Dy3GaO6 in Cmc21; HSE06; formation energy -3.30 eV/atom
YNiGa (010) surface in Pnma; RPA, on RPBE's structures; adsorption energy of CO in the RPA -1.74 eV
Ba2NbN3 in C2/c; the study of doping limits (r²SCAN, against HSE06's band edges); n-type doping limit below the conduction-band bottom -0.46 eV; p-type doping limit above the valence-band top 0.79 eV; lower doping limit -0.46 eV
B2 FeCo (110) surface in Pm-3m, slab: large; RPBE; adsorption energy of O by RPBE -0.427 eV
cubic boron nitride, Be_B; the study of a defect (r²SCAN, against HSE06's band edges, with one trapped carrier's self-interaction removed); defect's formation energy in mid-gap, under the growth that favours it 0.26 eV
Sc8N7 in Fm-3m; r2SCAN; density 4.16 g/cm³; energy above competing phases 14 meV/atom; cohesive energy 6.41 eV/atom; states at Fermi level 0.18 per eV per atom
Bi16Ge16IrTe47 in Cm; r²SCAN+rVV10; density 6.69 g/cm³; energy above competing phases 46 meV/atom; cohesive energy 3.04 eV/atom; states at Fermi level 0.15 per eV per atom
OsSn in P213; HSE06; computed least direct gap 0.67 eV; computed band gap with spin-orbit coupling 0.26 eV
G-lanthanum disilicate; HSE06; computed least direct gap 6.94 eV
HgInPSe in Pmn21; HSE06; computed least direct gap 0.72 eV
Sr5W3O14 in Aea2, La on Sr's site; the study of a defect in HSE06 (with r²SCAN's lattice and size correction); defect's donor level by HSE06, below the conduction-band bottom 0.63 eV; defect's deepest level by HSE06, from the nearer band edge 0.63 eV
spinel MnSc2Se4; r2SCAN; shear modulus 24 GPa; Young's modulus 63 GPa
Ti3PdAl4 in P4/mmm; r2SCAN; spin polarisation of the current, negative for the minority spin 0.00 %; lowest plasma frequency of any direction 3.70 eV; highest plasma frequency of any direction 4.04 eV; resistivity times mean free path 13.2 10⁻¹⁶ Ω m²; resistivity times mean free path, along the best axis 12.0 10⁻¹⁶ Ω m²; resistivity times mean free path, along the worst axis 16.2 10⁻¹⁶ Ω m²
GaAl7Ta16O48 in Fmmm; r2SCAN; bulk modulus 254 GPa
Sr2Pt2Ga in C2/c; r2SCAN; density 8.98 g/cm³; energy above competing phases -17 meV/atom; cohesive energy 4.50 eV/atom; states at Fermi level 0.24 per eV per atom
chalcopyrite CdSnP2 in I-42d, In on Cd's site; the study of a defect (r²SCAN, against HSE06's band edges); defect's formation energy in mid-gap, under the growth that favours it -0.12 eV